DFT results

## hexagonal N2 Nb1 Ti1 in P-6m2
LDA results
formation enthalpy: -1.73 eV/atom

## hexagonal Mo1 N1 Zr2 in P6_3/mmc
r²SCAN results
volume: 16.0 Å³/atom

## stannite Cu2CdSiTe4
r²SCAN results
volume: 28.0 Å³/atom

## fcc iridium in Fm-3m, +1.2% uniaxial strain along [001]
PBEsol results
intrinsic resistivity at 300 K: 4.5 uOhm cm
experiment: unstrained Ir (fcc, Fm-3m): resistivity = 5.1 μΩ cm (293 K)

## zinc blende ZnS, +1% uniaxial strain along [111], other dimensions held
HSE06@PBE results
computed Eg (direct): 3.327 eV
experiment: unstrained ZnS (zincblende, F-43m): band gap = 3.54 eV (300 K, direct)

## rhombohedral S2 Tl1 Y1 in R-3m, on the lattice of KYS2
PBEsol results
remark: without LO-TO splitting
ω_max(Γ): 264 cm-1

## hexagonal As1 Mo2 N1 in P-6m2
r²SCAN results
formation enthalpy: -0.18 eV/atom

## rhombohedral Hg1 Mg1 S2 in R3m
LDA results
Debye characteristic temperature from elastic data: 211.3 K

## trigonal Tl1 Y3 Zn2 in P-3m1
optB88-vdW results
formation enthalpy: -0.38 eV/atom

## hexagonal close-packed rhenium
PBEsol results
remark: without LO-TO splitting
ω_max(Γ): 117 cm-1

## tetragonal Si3 Sn1 in P-4m2
PBEsol results
S-wave velocity of the polycrystalline material: 3.560 km s⁻¹
Debye characteristic temperature from elastic data: 412.2 K

## rhombohedral NaYO2 (sodium yttrium oxide) in R-3m
PBEsol results
isotropic shear modulus μ (Hill approximation): 55.91 GPa
Young's modulus (Voigt–Reuss–Hill average): 138.5 GPa
elastic stiffness constant C11: 232.2 GPa
elastic stiffness constant C12: 62.65 GPa
elastic stiffness constant C13: 32.94 GPa